Computed values

Q: What does HSE06 give for La<sub>Hf</sub>-H<sub>i</sub> in o-hafnium oxide [Pca2<sub>1</sub>, No. 29] (charge -1, spin 1/2, about C1 symmetry, nucleus: O with 4 Hf at 2.13 to 2.23 Å and 1 H at 2.30 Å, 2.3 Å from the atom with the most spin) (remark: this charge is never the stable one; the electron may be partly the host's own)?
A: The ¹⁷O HFC principal value A<sub>ii</sub> (lowest in magnitude) is -8.75 MHz, the intermediate-magnitude principal value of the ¹⁷O hyperfine tensor is -8.84 MHz, the largest-magnitude principal value of the ¹⁷O hyperfine tensor is -27.1 MHz and the core-polarization contribution to the ¹⁷O isotropic hyperfine coupling constant is 4.68 MHz.